a free-standing (001) film of 6 cation layers cut from antipolar orthorhombic (Pbca) ZrO2 (indexed on a 10.1 × 5.3 × 5.1 Å cell, with 2 × (O replaced by 2 F) on each face per 53 Å² cell) was studied in r2SCAN+rVV10 (remark: not checked against measurements), where its mean metal–ligand bond distance ⟨d⟩ in metal layer 1 numbered from the surface and averaged over the two faces equals 2.071 Å, its mean metal–ligand bond distance ⟨d⟩ in metal layer 2 numbered from the surface and averaged over the two faces equals 2.151 Å and its mean metal–ligand bond distance ⟨d⟩ in metal layer 3 numbered from the surface and averaged over the two faces equals 2.150 Å.

a free-standing HfO₂ slab (parent phase: antipolar orthorhombic Pbca, orientation: (011), cation layers: 8) (indices for (a, b, c) = (10.0, 5.2, 5.0) Å, 6 H₂O(ads) per 72 Å² on each side) was studied in r2SCAN+rVV10 (remark: not checked against measurements), where its mean metal–ligand bond distance ⟨d⟩ in metal layer 1 numbered from the surface and averaged over the two faces equals 2.114 Å, its mean metal–ligand bond distance ⟨d⟩ in metal layer 2 numbered from the surface and averaged over the two faces equals 2.133 Å, its mean metal–ligand bond distance ⟨d⟩ in metal layer 3 numbered from the surface and averaged over the two faces equals 2.131 Å and its mean metal–ligand bond distance ⟨d⟩ in metal layer 4 numbered from the surface and averaged over the two faces equals 2.133 Å.

a (100)-cut slab of B1-AlN (Fm-3m) with 8 cationic layers and vacuum on both sides (2×2 slab, coverage of 2 H₂O per 32 Å² on each face) was studied in r2SCAN+rVV10 (remark: not checked against measurements; it may have no barrier to the lower form; only metastable), where its mean metal–ligand bond distance ⟨d⟩ in metal layer 1 numbered from the surface and averaged over the two faces equals 1.864 Å, its mean metal–ligand bond distance ⟨d⟩ in metal layer 2 numbered from the surface and averaged over the two faces equals 2.023 Å, its mean metal–ligand bond distance ⟨d⟩ in metal layer 3 numbered from the surface and averaged over the two faces equals 2.015 Å and its mean metal–ligand bond distance ⟨d⟩ in metal layer 4 numbered from the surface and averaged over the two faces equals 2.015 Å.

a free-standing (100) film of 8 cation layers cut from tetragonal (P42/nmc) Hf0.5Zr0.5O2 (indexed on a 3.6 × 3.6 × 5.2 Å cell, Hf and Zr in alternate planes, with 1 HCl taken up on each face per 37 Å² cell) was studied in r2SCAN+rVV10 (remark: not checked against measurements), where its mean metal–ligand bond distance ⟨d⟩ in metal layer 1 numbered from the surface and averaged over the two faces equals 2.129 Å, its mean metal–ligand bond distance ⟨d⟩ in metal layer 2 numbered from the surface and averaged over the two faces equals 2.162 Å, its mean metal–ligand bond distance ⟨d⟩ in metal layer 3 numbered from the surface and averaged over the two faces equals 2.142 Å and its mean metal–ligand bond distance ⟨d⟩ in metal layer 4 numbered from the surface and averaged over the two faces equals 2.151 Å.